Computed values

Calculations on the gas-phase dissociative electron attachment e⁻ + CF2=CFCH=CH2 → CF2CFCHCH + H⁻ (parent molecule: 1,1,2-trifluoro-1,3-butadiene) with r²SCAN-D4//ωB97X-D3(BJ) (remark: not checked against measurements) yield a minimum energy thermochemically required for the reaction at 0 K of 3.92 eV. Calculations on an O atom (neighbours Zn at 1.88 Å (which has 3 O), In at 2.10 Å (5 O), In at 2.17 Å (6 O); 2.61 Å from the defect) at interstitial H (charge -1; as H on metal; nearest metals In at 1.8 Å, In at 2.0 Å, Ga at 3.2 Å, In at 3.3 Å and Zn at 3.5 Å) in amorphous indium gallium zinc oxide with an atomic ratio of In:Ga:Zn = 10:1:1 with LAK ΔSCF on r²SCAN geometries (remark: not checked against measurements; a learned potential made the glass; usually not the lowest form at this charge; without the cell's charged background, about 0.2 eV higher per unit of positive charge) yield a ΔBE(O 1s) relative to the O mean in the defect-free film of -0.58 eV. Calculations on one impact of a neutral 14.3 eV Xe atom on pristine Pt(111) (incident at 45° from the normal, on a line that passes 0.92 Å from Pt at the top and 1.05 Å from Pt at the top, slab at 0 K, at the moment of the greatest force on the projectile) with r²SCAN molecular dynamics (remark: one trajectory, not a mean) yield a net force on the projectile of 28.7 eV/Å, an internuclear distance between the projectile and the closest Pt atom of 1.95 Å, a projectile depth d below the host's uppermost atom (d < 0 above it) of -1.81 Å and an E_kin,proj of 5.71 eV. Calculations on SrCu in P63/mmc, No. 194 (r2SCAN structure) with HSE06 (remark: without dispersion, so weakly bound layers or chains may lie too far apart) yield an average carrier speed at the Fermi level of 7.33 ×10⁵ m/s. With r2SCAN, we obtain for a lithium-on-gallium substitution next to an interstitial hydrogen atom in monoclinic gallium sesquioxide (charge +1, at a 4-fold site of Ga, Cs symmetry, local vibrational mode: the 2nd highest of 2 found about its light atoms, a bend or wag of H across its bond to O) (remark: further local modes may be missing) an isotope shift of the harmonic wavenumber (⁶Li in place of ⁷Li at a nearby Li) of 3.1 cm-1. Calculations on a Si atom (in ClSi; bonded to Cl, and to 3 O of the surface) of the adsorbed product of the step O-H* + (O)2SiCl2* → (O)3SiCl* + HCl (earlier: SiCl4 binds at O-H and loses Cl as HCl, then the grafted group loses Cl as HCl to another O-H) on amorphous SiO2 with 4.1 OH per nm² (coverage 0.69 per nm²) with PBEsol ΔSCF on r²SCAN+rVV10 geometries (remark: its lab check passed, but had no case like this; one small patch, and a learned potential made the glass; the surface is metastable, as it has a lower form; the product may have lower forms) yield an E_B(Si 2p3/2) (adsorbate-free surface E_vac = 0, calibrated to one experimental line) of 108.93 eV and a XPS chemical shift of Si 2p3/2 from the substrate component of 0.34 eV. With ωB97M-V/SMD//B3LYP-D4, we obtain for the second transition state in the aqueous cleavage of the Si-Si bond of Si(OH)3-SiH3 (a cluster model of silicon) by water (2 further explicit waters, in pure water, associative path; at this point: H transfer) a Si-Si Wiberg bond order (bond to the leaving group) of 0.85, an IAO atomic charge at the Si centre of 1.54 e and an IAO partial charge of the leaving silicon atom of 0.24 e. Calculations on polar orthorhombic (Pca21) HfO2 with Pb on 9.38% of the cation sites and compensating vacancies on 4.69% of the O sites (stress-free, one quasi-random Hf29Pb3O61 cell, single domain, axis 1 the long one and 3 along the polarization as counted from fluorite) with PBEsol (remark: not checked against measurements) yield a piezoelectric tensor component e33 of -1.54 C m⁻², a piezoelectric tensor component e31 of -1.96 C m⁻², a piezoelectric tensor component e32 of -2.06 C m⁻², a piezoelectric tensor component e15 of -0.32 C m⁻² and a piezoelectric tensor component e24 of 0.52 C m⁻². Calculations on SiHI3 adsorption on Si-terminated MnP-type RhSi(011), axes ordered b < a < c with rev-vdW-DF2 (remark: some starts fell apart, so it may be short-lived) yield a minimum bond length from adsorbed-species iodine to surface rhodium of 3.00 Å, a maximum I-Si bond length within the adsorbate of 2.49 Å and a Si–H bond length in the adsorbate of 1.49 Å. Calculations on Sc2Al in P63/mmc with rev-vdW-DF2 yield an ω_max (no LO–TO splitting) of 310 1/cm, an E_ZPE of 0.035 eV atom⁻¹ and a vibrational entropy S_vib(298 K), per mol f.u. of 92.1 J/(mol K). With PBEsol, we obtain for hexagonal wurtzite AlN having Be on 18.8% of its cation sites and compensating vacancies on 6.25% of its N sites (stress-free, one quasi-random Al39Be9N45 cell) (remark: the same calculation in r2SCAN+rVV10 missed its lab check) a high-frequency dielectric constant perpendicular to the c axis of 4.53 and an ε_zz^∞ (z ∥ c) of 4.77. With LDA on r²SCAN geometries, we obtain for the intrinsic I_1 fault on the (0001) plane in cadmium monosulfide in P63mc, No. 186 (under 3% compressive strain along the plane's normal, counting the work against that constant stress) a change in electron potential energy across the fault in the direction of the cation face of -0.044 eV. Calculations on the recoil ejection of Cl from the surface of initially clean asymmetric-dimer Si(100)-p(2×2) with Cl added to a coverage of 1.7 × 10¹⁴ atoms/cm² (kick along the outward normal to the Cl atom, which has 1 Cl-Si bond to the surface and is outermost, 1.18 nm² cell at 0 K, one trajectory after a recoil of 5.063 eV) with r²SCAN molecular dynamics yield an atomic-sphere-projected spin magnetic moment of the chlorine at 10.15 fs into the trajectory of 0.00 μB, an atomic-sphere-projected spin magnetic moment of the chlorine at 22.47 fs into the trajectory of 0.00 μB, an atomic-sphere-projected spin magnetic moment of the chlorine at 37.7 fs into the trajectory of 0.00 μB, an atomic-sphere-projected spin magnetic moment of the chlorine at 57.33 fs into the trajectory of 0.35 μB and an atomic-sphere-projected spin magnetic moment of the chlorine at 80.94 fs into the trajectory of 0.45 μB. With ωB97M-V//PBE0-D3(BJ), we obtain for the gas-phase reaction [InBr3]2 → 2 InBr3 a Δ_dissH(298 K) of 110.6 kJ mol⁻¹, a reaction free energy at 298 K and 1 bar of 59 kJ mol⁻¹, a reaction free energy at 500 K and 1 bar of 21 kJ mol⁻¹ and a reaction free energy at 700 K and 1 bar of -17 kJ mol⁻¹. Calculations on Al_Co at the Σ3 (112)[1-10] STGB in fluorite-structured CoSi2 (substituting for Co 1.2 Å from the boundary plane, one solute atom per 1.04 nm²) with r2SCAN (remark: not checked against measurements) yield a solute segregation energy, referenced to a substitutional site in bulk CoSi2 (negative values favour segregation) of -0.46 eV. Calculations on H_i in a-In-Zn-O (In:Zn = 1:1) (162-atom sample no. 4, Fermi level at the conduction band minimum, against ½H2) with r2SCAN (remark: a learned potential made the glass; not checked against measurements) yield a formation energy at the most stable site in charge state -1 (hydride only at charge -1) of 0.96 eV. With r²SCAN+rVV10, we obtain for a C atom (bonded to 3 H and N; one of 2 alike) of intact adsorbed 1,3-dimethylimidazol-2-ylidene on bare Cu(111) surface (coverage 1.14 per nm²) a C-H bond length (min) of 1.09 Å, a largest bond length d(C–H) of 1.10 Å, a bond distance R(C–N) of 1.45 Å and a vertical distance above the highest heavy atom of the adsorbate-free surface of 2.8 Å. Calculations on the gas-phase reaction SbH2(NiPr2) → SbH + HNiPr2 with transition-state theory on ωB97M-V//PBE0-D3(BJ) (remark: not checked against measurements; the products need a change of spin) yield a log10 of the high-pressure-limit rate constant in s⁻¹ at 200 °C of -5.6, a log10 of the high-pressure-limit rate constant in s⁻¹ at 300 °C of -2.3 and a log10 of the high-pressure-limit rate constant in s⁻¹ at 400 °C of 0.0. Calculations on an ordered monolayer of the thiol C6H6S (R-SH → RS* + H*, R = phenyl, H* on a surface anion) on bare monoclinic WO3(001) (1.84 molecules per nm², 1 per cell) with rev-vdW-DF2 (remark: this kind of calculation missed its lab check; such changes were mostly too negative; protons moved, so the layer isn't quite the equation's product) yield a ΔΦ (vacuum level shift, no band bending) of -1.20 eV. Calculations on the reaction RhCl(PF3)2(g) + O2(g) → Rh(s) + 2 POF3(g) + 1/2 Cl2(g) with rev-vdW-DF2 (remark: this method missed its lab check, putting depositions too far uphill) yield a ΔE_rxn (electronic) of -4.79 eV, a reaction free energy ΔG(T = 200 °C, p_i = 1 bar for each gas) of -4.89 eV, a reaction free energy ΔG(T = 300 °C, p_i = 1 bar for each gas) of -4.90 eV and a reaction free energy ΔG(T = 400 °C, p_i = 1 bar for each gas) of -4.92 eV. Calculations on a freestanding (001)-oriented ZrO2 thin film 6 cation layers thick, cut from the ferroelectric orthorhombic Pca2_1 phase (polar axis c, at +3% biaxial strain, bare, faces named by its polarization as cut) with r²SCAN+rVV10 (remark: not checked against measurements; the film left that phase as it relaxed, and what it became depends on the search) yield a surface excess stress per side of the slab, parallel to the 5.21 Å cell axis (negative if compressive) of -7.12 N/m, a surface excess stress per side of the slab, at right angles to the 5.21 Å cell axis (negative if compressive) of -3.08 N/m and a per-face excess shear stress magnitude along the 5.21 Å cell vector of 0.01 N/m. With detailed balance with unit sticking on optB88-vdW//rev-vdW-DF2, we obtain for CH3OH* on Al/Ir-terminated IrAl(110) (remark: the same calculation in rev-vdW-DF2 missed its lab check on binding energies) a log10 of the rate constant for desorption in s⁻¹ at 200 °C of 8.0, a log10 of the rate constant for desorption in s⁻¹ at 300 °C of 9.3 and a log10 of the rate constant for desorption in s⁻¹ at 400 °C of 10.3. Calculations on the reaction Si-O + HF → Si-F + H-O of one molecule with one Si-O bond in amorphous Si44O66 (SiOₓ, x = 1.5) (lowest found in a search over such bonds) with rev-vdW-DF2 on r²SCAN+rVV10 geometries (remark: barely checked against measurements; the glass is a bond-switching model; probably about 0.2 eV too low, to judge by coupled cluster on molecules) yield an E_TS (vs. free gas + empty glass) of 0.27 eV. With r2SCAN, we obtain for a Zn atom (bonded to 4 O; 3.88 Å from the defect) at an O vacancy holding one H (charge +1; as H on metal; the missing O was bonded to 1 In, 1 Ga and 2 Zn; nearest metals Ga at 1.8 Å, Zn at 2.0 Å, Zn at 2.4 Å, In at 2.6 Å and Zn at 3.5 Å) in amorphous indium gallium zinc oxide with an atomic ratio of In:Ga:Zn = 2:1:3 (remark: such values missed their lab check; a learned potential made the glass) an electric quadrupole interaction constant C_Q(⁶⁷Zn) of 29.6 MHz and a η_Q of 0.47.